- YTe5 (Cmcm): r2SCAN+rVV10 mean Bader basin volume (Y) 15.7 Å³, mean Bader basin volume (Te) 39.5 Å³
- NaPt2Se3 (P-3m1): r2SCAN meta-GGA mean Bader basin volume (Na) 10.5 Å³, mean Bader basin volume (Pt) 22.7 Å³, mean Bader basin volume (Se) 27.3 Å³
- EuB2Se4 (I422): r2SCAN meta-GGA mean Bader basin volume (Eu) 21.8 Å³, mean Bader basin volume (B) 6.8 Å³, mean Bader basin volume (Se) 29.8 Å³
- SrInAs (P3m1): r2SCAN+rVV10 mean Bader basin volume (Sr) 21.3 Å³, mean Bader basin volume (In) 32.7 Å³, mean Bader basin volume (As) 35.0 Å³
- BaCr6S8 (R-3): r2SCAN meta-GGA mean Bader basin volume (Ba) 26.3 Å³, mean Bader basin volume (Cr) 10.8 Å³, mean Bader basin volume (S) 25.3 Å³
- La2CuMnS5 (Cmc21): r2SCAN meta-GGA mean Bader basin volume (La) 20.3 Å³, mean Bader basin volume (Cu) 12.6 Å³, mean Bader basin volume (Mn) 10.9 Å³, mean Bader basin volume (S) 24.7 Å³
- KZn4SbO7 (P63mc): r2SCAN meta-GGA mean Bader basin volume (K) 18.4 Å³, mean Bader basin volume (Zn) 10.2 Å³, mean Bader basin volume (Sb) 9.1 Å³, mean Bader basin volume (O) 13.4 Å³
- Sr2NiRhO6 (P21/c): r2SCAN+U mean Bader basin volume (Sr) 15.4 Å³, mean Bader basin volume (Ni) 8.1 Å³, mean Bader basin volume (Rh) 9.4 Å³, mean Bader basin volume (O) 12.0 Å³
- Co4GeB (Pnma): r2SCAN meta-GGA mean Bader basin volume (Co) 10.3 Å³, mean Bader basin volume (Ge) 13.1 Å³, mean Bader basin volume (B) 7.4 Å³
- NaEuPt2P2 (P63/mmc): r2SCAN meta-GGA mean Bader basin volume (Na) 9.3 Å³, mean Bader basin volume (Eu) 18.1 Å³, mean Bader basin volume (Pt) 26.4 Å³, mean Bader basin volume (P) 20.8 Å³
- Co2GaAl (P4/mmm): r2SCAN meta-GGA mean Bader basin volume (Co) 14.7 Å³, mean Bader basin volume (Ga) 11.5 Å³, mean Bader basin volume (Al) 5.1 Å³
- Ni2Ru2Rh (C2/m): r2SCAN meta-GGA mean Bader basin volume (Ni) 10.3 Å³, mean Bader basin volume (Ru) 13.7 Å³, mean Bader basin volume (Rh) 13.9 Å³
- Tl2PbCuF6 (P-1): r2SCAN+U mean Bader basin volume (Tl) 28.0 Å³, mean Bader basin volume (Pb) 20.5 Å³, mean Bader basin volume (Cu) 9.1 Å³, mean Bader basin volume (F) 14.3 Å³
- Y3CoNi8 (R-3m): r2SCAN meta-GGA mean Bader basin volume (Y) 14.3 Å³, mean Bader basin volume (Co) 14.9 Å³, mean Bader basin volume (Ni) 14.0 Å³
- La5AuGa4Al15 (I4mm): r2SCAN meta-GGA mean Bader basin volume (La) 23.5 Å³, mean Bader basin volume (Au) 34.7 Å³, mean Bader basin volume (Ga) 28.3 Å³, mean Bader basin volume (Al) 16.9 Å³
- HPOF2 (Pbca): r2SCAN+rVV10 mean Bader basin volume (H) 7.8 Å³, mean Bader basin volume (P) 3.8 Å³, mean Bader basin volume (O) 17.7 Å³, mean Bader basin volume (F) 16.1 Å³